Simulation summary

- hafnium zirconate [Cmmm], ε_[100] = +3%, uniaxial: HSE06@PBE calculated bandgap energy 5.47 eV